1. hexagonal Ni₈LaCaB₂ in P6/mmm: DFT-r2SCAN Ni–B nearest-neighbor distance 2.01 Å, closest Ni–Ni contact distance 2.50 Å, Ca–Ni nearest-neighbor distance 2.87 Å, La–Ni nearest-neighbor distance 2.90 Å
2. tetragonal CuRh₉Ni₂ in P4/mmm: DFT-r2SCAN Ni–Rh nearest-neighbor distance 2.62 Å, closest Rh–Rh contact distance 2.64 Å, Rh–Cu nearest-neighbor distance 2.65 Å
3. tetragonal Au₂Cu₂ZrMg₂Sc in P4̄m2: DFT-r2SCAN Mg–Cu nearest-neighbor distance 2.80 Å, Zr–Cu nearest-neighbor distance 2.80 Å, Mg–Au nearest-neighbor distance 2.82 Å, Sc–Au nearest-neighbor distance 2.83 Å
4. triclinic OsP₃O₉ in P1̄: DFT-r2SCAN P–O nearest-neighbor distance 1.49 Å, Os–O nearest-neighbor distance 2.04 Å